DFT results

| formula | space group | case | functional | remark | result | measured |
|---|---|---|---|---|---|---|
| epsilon-triiron nitride | - | - | DFT-r2SCAN | - | net magnetic moment 1.80 μB/atom | saturation moment per atom 1.49 μB (ε, 298 K) |
| CaPb3F8 | Pm-3m | - | HSE12 | - | calculated band gap 6.14 eV | - |
| La1 Pt2 Y1 | Amm2, no. 38 | - | DFT (LDA) | - | density of states within about 0.2 eV of the Fermi level 0.643 states/eV per atom; mean Fermi velocity 4.935 10⁵ m/s | - |
| Sr4Sc4In3Ga | I4mm | +2% uniaxial strain along [110], other dimensions held | DFT-PBEsol | - | lowest optical phonon at the zone centre (negative if imaginary) 56.58 cm⁻¹ | - |
| P3 Y2 Zr1 | I4/mmm, no. 139 | - | r²SCAN+SOC | - | density of states within about 0.2 eV of the Fermi level 0.253 states/eV per atom | - |
| Bi2 Ca1 Hf1 O6 | R3, no. 146 | biaxially strained by -3.6% in the (0001) plane | DFT-HSE06 | without LO-TO splitting | highest zone-center phonon frequency 686 cm-1 | - |
| ordered Cd0.25Zn0.75Te | P-4m2, no. 115 | biaxially strained by +1.6% in the (001) plane | DFT-r2SCAN | - | lattice constant a 4.460 Å; lattice constant c 12.29 Å; density 5.565 g/cm³; mean distance to the nearest neighbour 2.689 Å; shortest distance from Cd to its first shell of neighbours 2.820 Å; longest distance from Cd to its first shell of neighbours 2.820 Å | - |
| NiAs-type magnesium selenide | - | - | RPA@r²SCAN | - | energy relative to the zinc blende structure 4.23 meV/atom | - |
| ordered HfZn0.5Cd0.5 | P4/mmm, no. 123 | constrained to the Hf2ZnIn lattice | DFT-PBEsol | doubtful: two programs disagree under PBEsol | resistivity times mean free path, ρλ (along c) 19.91 10⁻¹⁶ Ω m² | - |
| As1 Ga1 In1 P1 | P-4m2, no. 115 | [001] axis strained uniaxially by -1.5% | GFN1-xTB (tight binding) | - | lowest optical phonon at the zone centre (negative if imaginary) 30.39 cm⁻¹ | - |
| Ga1 Mg2 Si1 | Amm2, no. 38 | - | r²SCAN-L | - | formation energy -0.10 eV/atom | - |
| In2 O6 Sc1 Y1 | P1, no. 1 | - | DFT-r2SCAN | - | volume 13.3 Å³/atom | - |
| 2H-tantalum(IV) selenide | - | +2.25% shear deformation between [1-100] and [0001] | r²SCAN+D3(BJ) | without LO-TO splitting | highest zone-center phonon frequency 267 cm-1 | - |
| LaLuV2O8 | I-4m2 | - | DFT-r2SCAN | doubtful | hole mass (harmonic mean over directions) 1.639 m_e | - |
| Ge4Si3C | Pm | - | DFT-r2SCAN | without LO-TO splitting | highest zone-center phonon frequency 601 cm-1 | - |
| Si5 Sn1 | I-4m2, no. 119 | - | DFT-r2SCAN | - | mean electron effective mass 0.28 m_e | - |
| Cd3Hg2SeTe4 | I-4m2 | - | CAM-B3LYP | - | calculated band gap 2.86 eV | - |
| Ga2 S1 Se1 Te1 | Cc, no. 9 | - | DFT (LDA) | - | hole mass (harmonic mean over directions) 0.397 m_e; energy of mixing from Ga2Se2Te and Ga2S2Te in the I41md structure 0.045 meV/atom | - |
| Ge1 Mg4 Pd2 Sn1 | P-6m2, no. 187 | - | DFT-PBEsol | - | bulk modulus 81 GPa | - |
| Lu1 O6 P1 Sr2 | Fm-3m, no. 225 | relaxed from C2/m | TPSS | - | energy relative to the Fm-3m structure 0.00 meV/atom | - |
| Ta2W2Ag | I4/mmm | - | LAK | doubtful: it relaxed to a cell whose proportions differ from the given one's by over 8% | volume 17.8 Å³/atom | - |
| Tl4I3Cl | Cm | - | r²SCAN+rVV10 | - | highest zone-centre vibration of the computed cell 117.3 cm⁻¹; energy of mixing from TlI and TlCl in the Cmcm structure 21.68 meV/atom | - |
| Cs1 F6 P1 Rb2 | R3, no. 146 | - | CAM-B3LYP | without LO-TO splitting | highest zone-center phonon frequency 738 cm-1 | - |
| Lu2Si2O7 | C2/m | - | HSE06+BSE | - | refractive index at 589 nm with excitons 1.825 | Lu2Si2O7 (C2/m): refractive index 1.74 (Ce-doped) |